We ran r²SCAN on RhPt2Zn6 (space group C2/m) and found that its reflectance (450 nm) is 51 %, its reflectance (550 nm) is 59 %, its reflectance (633 nm) is 63 % and its reflectance (650 nm) is 64 %.

We ran r2SCAN+rVV10 on HfZrBi4 (space group I422) and found that its reflectance (450 nm) is 56 %, its reflectance (550 nm) is 58 %, its reflectance (633 nm) is 57 % and its reflectance (650 nm) is 56 %.

We ran r²SCAN on HfRhSi2 (space group Cmcm) and found that its reflectance (450 nm) is 48 %, its reflectance (550 nm) is 51 %, its reflectance (633 nm) is 52 % and its reflectance (650 nm) is 53 %.

When HoRh2B2C (space group I4/mmm) is calculated with r²SCAN, the reflectance (450 nm) is 51 %, the reflectance (550 nm) is 50 %, the reflectance (633 nm) is 50 % and the reflectance (650 nm) is 50 %.

When IrPd2Pt3 (space group C2/m) is calculated with r²SCAN, the reflectance (450 nm) is 73 %, the reflectance (550 nm) is 77 %, the reflectance (633 nm) is 79 % and the reflectance (650 nm) is 80 %.

We ran r²SCAN on MgAg4Sn (space group Cmmm) and found that its reflectance (450 nm) is 67 %, its reflectance (550 nm) is 67 %, its reflectance (633 nm) is 67 % and its reflectance (650 nm) is 68 %.

When La2Rh4PdSn3 (space group P-4m2) is calculated with r²SCAN, the reflectance (450 nm) is 48 %, the reflectance (550 nm) is 47 %, the reflectance (633 nm) is 54 % and the reflectance (650 nm) is 55 %.

We ran r²SCAN on La4NiPd3 (space group Pmm2) and found that its reflectance (450 nm) is 44 %, its reflectance (550 nm) is 50 %, its reflectance (633 nm) is 53 % and its reflectance (650 nm) is 54 %.

We ran r2SCAN+rVV10 on LaPtSb (space group P3m1) and found that its reflectance (450 nm) is 44 %, its reflectance (550 nm) is 41 %, its reflectance (633 nm) is 39 % and its reflectance (650 nm) is 40 %.

When Pd3GeBi2 (space group Cmc21) is calculated with r²SCAN, the reflectance (450 nm) is 59 %, the reflectance (550 nm) is 61 %, the reflectance (633 nm) is 62 % and the reflectance (650 nm) is 63 %.

When Ca2Ni4Sb3As (space group P-4m2) is calculated with r²SCAN, the reflectance (450 nm) is 34 %, the reflectance (550 nm) is 40 %, the reflectance (633 nm) is 49 % and the reflectance (650 nm) is 52 %.

When Ru3Ir5 (space group I-4m2) is calculated with r²SCAN, the reflectance (450 nm) is 74 %, the reflectance (550 nm) is 74 %, the reflectance (633 nm) is 75 % and the reflectance (650 nm) is 75 %.